Q: What does vdW-DF2 give for SnPtS4 (C2/m)?
A: The electron band mass is 0.72 m0.